DFT results

When the oxygen monovacancy in the near-interface region of nitrogen-incorporated SiO2 on the 4H-SiC polar faces (0.9 Å into the amorphous SiO2 from interface 1, the Si face, (0001), of 4H-SiC against nitrided SiO2, at a site bonded to 2 Si) is calculated with HISS (remark: one site in one model; the same calculation in HSE06 missed its lab check), the E_t − E_v (+2/0), 4H-SiC is 0.57 eV.